{"formula": "La3As2O", "sg": "Pnma, no. 62", "xc": "r2SCAN+rVV10", "plasma frequency [eV]": 1.98, "rms Fermi velocity [×10⁵ m/s]": 2.65, "resistivity times mean free path [×10⁻¹⁶ Ω m²]": 35.6, "lowest plasma frequency [eV]": 1.05, "highest plasma frequency [eV]": 2.90, "resistivity times mean free path along best axis [×10⁻¹⁶ Ω m²]": 17.6}
{"formula": "Zr2Fe3Ga4", "sg": "Fmmm", "xc": "r2SCAN", "plasma frequency [eV]": 3.65, "rms Fermi velocity [×10⁵ m/s]": 4.79, "resistivity times mean free path [×10⁻¹⁶ Ω m²]": 18.7, "lowest plasma frequency [eV]": 2.89, "highest plasma frequency [eV]": 4.00, "resistivity times mean free path along best axis [×10⁻¹⁶ Ω m²]": 15.6}
{"formula": "La2Rh3Cu", "sg": "R-3m, no. 166", "xc": "r2SCAN", "plasma frequency [eV]": 3.64, "rms Fermi velocity [×10⁵ m/s]": 4.15, "resistivity times mean free path [×10⁻¹⁶ Ω m²]": 16.3, "lowest plasma frequency [eV]": 3.63, "highest plasma frequency [eV]": 3.64, "resistivity times mean free path along best axis [×10⁻¹⁶ Ω m²]": 16.1}
{"formula": "BaAgSi2", "sg": "Cmcm, no. 63", "xc": "r2SCAN", "plasma frequency [eV]": 3.47, "rms Fermi velocity [×10⁵ m/s]": 5.71, "resistivity times mean free path [×10⁻¹⁶ Ω m²]": 25.2, "lowest plasma frequency [eV]": 2.68, "highest plasma frequency [eV]": 3.96, "resistivity times mean free path along best axis [×10⁻¹⁶ Ω m²]": 19.2}
{"formula": "La3Cu2S6", "sg": "I4/mmm, no. 139", "xc": "r2SCAN", "plasma frequency [eV]": 2.75, "rms Fermi velocity [×10⁵ m/s]": 8.25, "resistivity times mean free path [×10⁻¹⁶ Ω m²]": 54.7, "lowest plasma frequency [eV]": 0.17, "highest plasma frequency [eV]": 3.37, "resistivity times mean free path along best axis [×10⁻¹⁶ Ω m²]": 36.7}
{"formula": "YRhC2", "sg": "Amm2, no. 38", "xc": "r2SCAN", "plasma frequency [eV]": 2.49, "rms Fermi velocity [×10⁵ m/s]": 4.14, "resistivity times mean free path [×10⁻¹⁶ Ω m²]": 34.2, "lowest plasma frequency [eV]": 2.17, "highest plasma frequency [eV]": 3.02, "resistivity times mean free path along best axis [×10⁻¹⁶ Ω m²]": 23.0}
{"formula": "CaSbTe2", "sg": "P4/mmm, no. 123", "xc": "r2SCAN+rVV10", "plasma frequency [eV]": 6.92, "rms Fermi velocity [×10⁵ m/s]": 13.2, "resistivity times mean free path [×10⁻¹⁶ Ω m²]": 14.1, "lowest plasma frequency [eV]": 6.66, "highest plasma frequency [eV]": 7.05, "resistivity times mean free path along best axis [×10⁻¹⁶ Ω m²]": 13.9}
{"formula": "Ta5RuRh4", "sg": "P4/mmm, no. 123", "xc": "r2SCAN", "plasma frequency [eV]": 6.19, "rms Fermi velocity [×10⁵ m/s]": 5.36, "resistivity times mean free path [×10⁻¹⁶ Ω m²]": 7.40, "lowest plasma frequency [eV]": 5.12, "highest plasma frequency [eV]": 6.66, "resistivity times mean free path along best axis [×10⁻¹⁶ Ω m²]": 6.42}
{"formula": "BiMgO3", "sg": "Pnma, no. 62", "xc": "r2SCAN", "plasma frequency [eV]": 1.49, "rms Fermi velocity [×10⁵ m/s]": 2.19, "resistivity times mean free path [×10⁻¹⁶ Ω m²]": 52.0, "lowest plasma frequency [eV]": 0.73, "highest plasma frequency [eV]": 2.15, "resistivity times mean free path along best axis [×10⁻¹⁶ Ω m²]": 26.3}
{"formula": "CsCl-type HfCo", "xc": "r2SCAN", "plasma frequency [eV]": 4.70, "rms Fermi velocity [×10⁵ m/s]": 5.97, "resistivity times mean free path [×10⁻¹⁶ Ω m²]": 13.6, "spin polarisation of current [%]": 65}
{"formula": "Sc2MgZr5", "sg": "Amm2, no. 38", "xc": "r2SCAN", "plasma frequency [eV]": 2.14, "rms Fermi velocity [×10⁵ m/s]": 1.81, "resistivity times mean free path [×10⁻¹⁶ Ω m²]": 21.4, "lowest plasma frequency [eV]": 1.97, "highest plasma frequency [eV]": 2.39, "resistivity times mean free path along best axis [×10⁻¹⁶ Ω m²]": 17.1}
{"formula": "In15SnBi4", "sg": "P4/mmm, no. 123", "xc": "r2SCAN+rVV10", "plasma frequency [eV]": 7.08, "rms Fermi velocity [×10⁵ m/s]": 11.1, "resistivity times mean free path [×10⁻¹⁶ Ω m²]": 11.6, "lowest plasma frequency [eV]": 7.00, "highest plasma frequency [eV]": 7.24, "resistivity times mean free path along best axis [×10⁻¹⁶ Ω m²]": 11.5}
{"formula": "Rh5Pt", "sg": "P4/mmm, no. 123", "xc": "r2SCAN", "plasma frequency [eV]": 8.59, "rms Fermi velocity [×10⁵ m/s]": 5.40, "resistivity times mean free path [×10⁻¹⁶ Ω m²]": 3.84, "lowest plasma frequency [eV]": 8.14, "highest plasma frequency [eV]": 8.80, "resistivity times mean free path along best axis [×10⁻¹⁶ Ω m²]": 3.59}
{"formula": "Sc5Pd2Au", "sg": "I4/mcm", "xc": "r2SCAN", "plasma frequency [eV]": 1.90, "rms Fermi velocity [×10⁵ m/s]": 1.89, "resistivity times mean free path [×10⁻¹⁶ Ω m²]": 28.3, "lowest plasma frequency [eV]": 1.74, "highest plasma frequency [eV]": 2.19, "resistivity times mean free path along best axis [×10⁻¹⁶ Ω m²]": 24.1}
{"formula": "Hf3NiRh2InAl2", "sg": "Amm2, no. 38", "xc": "r2SCAN", "plasma frequency [eV]": 2.86, "rms Fermi velocity [×10⁵ m/s]": 3.33, "resistivity times mean free path [×10⁻¹⁶ Ω m²]": 23.4, "lowest plasma frequency [eV]": 1.64, "highest plasma frequency [eV]": 4.32, "resistivity times mean free path along best axis [×10⁻¹⁶ Ω m²]": 11.9}
{"formula": "Pt5Zn2Si", "sg": "Pbam", "xc": "r2SCAN", "plasma frequency [eV]": 3.31, "rms Fermi velocity [×10⁵ m/s]": 5.77, "resistivity times mean free path [×10⁻¹⁶ Ω m²]": 27.1, "lowest plasma frequency [eV]": 2.87, "highest plasma frequency [eV]": 3.89, "resistivity times mean free path along best axis [×10⁻¹⁶ Ω m²]": 20.4}
{"formula": "Ca5Ir3O12", "sg": "P-62m, no. 189", "xc": "r2SCAN", "plasma frequency [eV]": 0.97, "rms Fermi velocity [×10⁵ m/s]": 1.84, "resistivity times mean free path [×10⁻¹⁶ Ω m²]": 97.7, "lowest plasma frequency [eV]": 0.05, "highest plasma frequency [eV]": 1.68, "resistivity times mean free path along best axis [×10⁻¹⁶ Ω m²]": 32.7}
{"formula": "Ti4W2Ga3C3", "sg": "C2/c, no. 15", "xc": "r2SCAN", "plasma frequency [eV]": 2.94, "rms Fermi velocity [×10⁵ m/s]": 3.75, "resistivity times mean free path [×10⁻¹⁶ Ω m²]": 23.5, "lowest plasma frequency [eV]": 1.98, "highest plasma frequency [eV]": 3.43, "resistivity times mean free path along best axis [×10⁻¹⁶ Ω m²]": 17.9}
{"formula": "Fe4Pt5Zn", "sg": "P4/mmm, no. 123", "xc": "r2SCAN", "plasma frequency [eV]": 6.47, "rms Fermi velocity [×10⁵ m/s]": 6.36, "resistivity times mean free path [×10⁻¹⁶ Ω m²]": 8.98, "lowest plasma frequency [eV]": 6.05, "highest plasma frequency [eV]": 6.67, "resistivity times mean free path along best axis [×10⁻¹⁶ Ω m²]": 7.86}
{"formula": "Y4RhAl3", "sg": "Pmm2, no. 25", "xc": "r2SCAN", "plasma frequency [eV]": 2.91, "rms Fermi velocity [×10⁵ m/s]": 3.25, "resistivity times mean free path [×10⁻¹⁶ Ω m²]": 20.2, "lowest plasma frequency [eV]": 1.58, "highest plasma frequency [eV]": 3.85, "resistivity times mean free path along best axis [×10⁻¹⁶ Ω m²]": 12.2}
{"formula": "Nb3Fe5B2", "sg": "P4/mbm, no. 127", "xc": "r2SCAN", "plasma frequency [eV]": 2.43, "rms Fermi velocity [×10⁵ m/s]": 2.82, "resistivity times mean free path [×10⁻¹⁶ Ω m²]": 26.1, "lowest plasma frequency [eV]": 1.39, "highest plasma frequency [eV]": 3.71, "resistivity times mean free path along best axis [×10⁻¹⁶ Ω m²]": 12.2}
{"formula": "NbPdS2", "sg": "P63/mmc, no. 194", "xc": "r2SCAN", "plasma frequency [eV]": 2.98, "rms Fermi velocity [×10⁵ m/s]": 3.62, "resistivity times mean free path [×10⁻¹⁶ Ω m²]": 21.0, "lowest plasma frequency [eV]": 2.22, "highest plasma frequency [eV]": 3.30, "resistivity times mean free path along best axis [×10⁻¹⁶ Ω m²]": 17.1}
{"formula": "Rh2IrPt2", "sg": "Immm, no. 71", "xc": "r2SCAN", "plasma frequency [eV]": 7.27, "rms Fermi velocity [×10⁵ m/s]": 4.74, "resistivity times mean free path [×10⁻¹⁶ Ω m²]": 4.83, "lowest plasma frequency [eV]": 6.62, "highest plasma frequency [eV]": 7.71, "resistivity times mean free path along best axis [×10⁻¹⁶ Ω m²]": 4.36}
{"formula": "Ce2Ru2Pb", "sg": "Cmmm, no. 65", "xc": "r2SCAN", "plasma frequency [eV]": 2.97, "rms Fermi velocity [×10⁵ m/s]": 3.25, "resistivity times mean free path [×10⁻¹⁶ Ω m²]": 20.1, "lowest plasma frequency [eV]": 1.68, "highest plasma frequency [eV]": 3.53, "resistivity times mean free path along best axis [×10⁻¹⁶ Ω m²]": 14.9}
{"formula": "V3Zn3C", "sg": "Fd-3m, no. 227", "xc": "r2SCAN", "plasma frequency [eV]": 1.19, "rms Fermi velocity [×10⁵ m/s]": 1.66, "resistivity times mean free path [×10⁻¹⁶ Ω m²]": 61.7}
{"formula": "antiperovskite Nd3AlC", "xc": "r2SCAN", "plasma frequency [eV]": 1.75, "rms Fermi velocity [×10⁵ m/s]": 3.03, "resistivity times mean free path [×10⁻¹⁶ Ω m²]": 51.2}
{"formula": "YNi3Ga2", "sg": "P-62m, no. 189", "xc": "r2SCAN", "plasma frequency [eV]": 3.13, "rms Fermi velocity [×10⁵ m/s]": 3.12, "resistivity times mean free path [×10⁻¹⁶ Ω m²]": 17.4, "lowest plasma frequency [eV]": 2.91, "highest plasma frequency [eV]": 3.51, "resistivity times mean free path along best axis [×10⁻¹⁶ Ω m²]": 12.2}
{"formula": "La2Pt4Ga5", "sg": "Fmmm, no. 69", "xc": "r2SCAN", "plasma frequency [eV]": 3.75, "rms Fermi velocity [×10⁵ m/s]": 5.72, "resistivity times mean free path [×10⁻¹⁶ Ω m²]": 21.4, "lowest plasma frequency [eV]": 2.39, "highest plasma frequency [eV]": 4.33, "resistivity times mean free path along best axis [×10⁻¹⁶ Ω m²]": 16.9}
{"formula": "ScPd6Zn5", "sg": "Cmmm, no. 65", "xc": "r2SCAN", "plasma frequency [eV]": 5.10, "rms Fermi velocity [×10⁵ m/s]": 7.16, "resistivity times mean free path [×10⁻¹⁶ Ω m²]": 14.4, "lowest plasma frequency [eV]": 4.02, "highest plasma frequency [eV]": 6.55, "resistivity times mean free path along best axis [×10⁻¹⁶ Ω m²]": 9.31}
{"formula": "La3CoIn", "sg": "C2/m, no. 12", "xc": "r2SCAN", "plasma frequency [eV]": 2.48, "rms Fermi velocity [×10⁵ m/s]": 3.13, "resistivity times mean free path [×10⁻¹⁶ Ω m²]": 26.4, "lowest plasma frequency [eV]": 2.27, "highest plasma frequency [eV]": 2.83, "resistivity times mean free path along best axis [×10⁻¹⁶ Ω m²]": 20.9}
{"formula": "CsV5Se8", "sg": "C2/m, no. 12", "xc": "r2SCAN", "plasma frequency [eV]": 0.55, "rms Fermi velocity [×10⁵ m/s]": 1.19, "resistivity times mean free path [×10⁻¹⁶ Ω m²]": 219, "lowest plasma frequency [eV]": 0.46, "highest plasma frequency [eV]": 0.62, "resistivity times mean free path along best axis [×10⁻¹⁶ Ω m²]": 170}
{"formula": "CuNiCo4S8", "sg": "F-43m", "xc": "r2SCAN", "plasma frequency [eV]": 1.76, "rms Fermi velocity [×10⁵ m/s]": 2.08, "resistivity times mean free path [×10⁻¹⁶ Ω m²]": 36.1}